DFT results

r2SCAN+rVV10 run on cubic gallium phosphide (110) covered by CuAu-type NbIr(100) (remark: this method failed a lab check: work of separation) finished: work of separation = 3.13 J/m²
r2SCAN+rVV10 run on Pd(111) on ZrO2(110) (polar orthorhombic hafnia structure) (remark: this method failed a lab check: a work of adhesion's change between two substrates) finished: work of separation = 1.62 J/m², work of adhesion (at most twice the metal's surface energy) = 1.62 J/m², contact angle = 98 degrees
r2SCAN+rVV10 run on Pbcn Mo2C(111) on Pnma Sr3SiO(010) (remark: this method failed a lab check: work of separation) finished: work of separation = 2.22 J/m²
r2SCAN+rVV10 run on cubic lithium sulfide (110) covered by cubic copper(I) bromide (110) finished: work of separation = 0.90 J/m², shortest distance across = 2.20 Å, interface dipole = 0.96 eV
r2SCAN+rVV10 run on nickel(111)/rock salt-type magnesium oxide (110) (remark: this method failed a lab check: a work of adhesion's change between two substrates) finished: work of separation = 1.96 J/m², work of adhesion (at most twice the metal's surface energy) = 1.96 J/m², contact angle = 102 degrees; vs measured: Ni on MgO: work of adhesion 0.788 J/m² (liquid metal, sessile drop)
r2SCAN+rVV10 run on cubic LaRh2(100) covered by tetragonal dizirconium silicide (101) finished: work of separation = 4.05 J/m², shortest distance across = 2.35 Å, contact potential = -0.54 eV
r2SCAN+rVV10 run on Cmcm ScGe(010) on P63/mmc Cr2AlC(10-10) finished: work of separation = 1.62 J/m², shortest distance across = 2.10 Å, contact potential = -1.58 eV
r2SCAN+rVV10 run on ruthenium(0001)/N-terminated ε-Fe2N-type ditantalum nitride (11−21) (remark: this method failed its lab check) finished: work of separation = 3.57 J/m², work of adhesion (at most twice the metal's surface energy) = 3.57 J/m², contact angle = 84 degrees
r2SCAN+rVV10 run on cubic hafnium nitride (100) covered by A15 tungsten(100) finished: work of separation = 3.40 J/m², shortest distance across = 2.30 Å, contact potential = 2.92 eV
r2SCAN+rVV10 run on orthorhombic LaOS(110) covered by hexagonal NbAu2(10-10) (remark: this method failed a lab check: work of separation) finished: work of separation = 2.66 J/m²
r2SCAN+rVV10 run on tetragonal zinc diphosphide (001) covered by trigonal Sb2Te(0001) (remark: this method failed a lab check: work of separation) finished: work of separation = 0.44 J/m²
r2SCAN+rVV10 run on orthorhombic Na2PtO2(011) covered by orthorhombic Cs2Se3(110) finished: work of separation = 0.38 J/m², shortest distance across = 2.79 Å, interface dipole = 0.61 eV